DFT results

BaAgAsO4 (#112) was studied in r2SCAN, where its calculated electronic band gap equals 2.4 eV. Sr4AuZn3 (#25) was studied in r2SCAN+D4+SOC, where its calculated electronic band gap equals 0.0 eV. V3WTi2C6 (#12) was studied in r2SCAN, where its calculated electronic band gap equals 0.0 eV. Within vdW-DF-cx, NaLa2TlSe4 (#10) is found to have a calculated electronic band gap of 1.5 eV. Within SG4, AgSbS (#62) is found to have a calculated electronic band gap of 0.0 eV. Fe2Pt5Zn (#139) (spins ferromagnetic) was studied in HSE06, where its calculated electronic band gap equals 0.0 eV. Within B1WC, NiNa2Mn2O6 (#146) (on the lattice of NiAg2Mn2O6) is found to have a calculated electronic band gap of 3.0 eV. Cu3P2O8 (#2) was studied in PBEsol+SOC (remark: not the ground state), where its calculated electronic band gap equals 0.0 eV. Within HSE06+D3(BJ), NbW3Se7Te (#156) (-3% uniaxial strain along [1-100]) is found to have a calculated electronic band gap of 0.0 eV. HfZrMo4O16 (#5) (at 10 GPa) was studied in HSE06, where its calculated electronic band gap equals 4.3 eV. Within HISS, Mg3PbSe2Te2 (#42) is found to have a calculated electronic band gap of 2.1 eV. Eu2SnSeTe2 (#44) was studied in r2SCAN, where its calculated electronic band gap equals 0.0 eV. Eu2H3Cl (#164) was studied in HSE06, where its calculated electronic band gap equals 1.4 eV. Within LDA, LiBaYICl5 (#1) is found to have a calculated electronic band gap of 3.8 eV. Within sX-LDA, PbHfS3 (#167) is found to have a calculated electronic band gap of 1.5 eV. Within HSE06+D3(BJ), Pt2S3Te (P3m1) (remark: doubtful: it relaxed to a cell whose proportions differ from the given one's by over 8%) is found to have a calculated electronic band gap of 0.0 eV. Within HSE06+D3(BJ), ZrPtS3Se (#8) is found to have a calculated electronic band gap of 1.1 eV. C16H4Cl4N4 (#2) (at 2 GPa) was studied in HSE06+D3, where its calculated electronic band gap equals 2.3 eV. Within HSE06, 1T-TiSeS (#156) (remark: doubtful) is found to have a calculated electronic band gap of 0.3 eV. Within HSE06, RhAg3Cu4 (#10) (+1.6% biaxial strain in the (001) plane) is found to have a calculated electronic band gap of 0.0 eV. Within HSE06, NaBaCdSb (#216) is found to have a calculated electronic band gap of 0.8 eV. Sn2GeC (#187) was studied in r2SCAN, where its calculated electronic band gap equals 0.0 eV. Li2AgTaSeS3 (#9) was studied in HSE06, where its calculated electronic band gap equals 1.5 eV. K3AlF6 (#87) (on the lattice of Rb3AlF6) was studied in LDA, where its calculated electronic band gap equals 5.6 eV.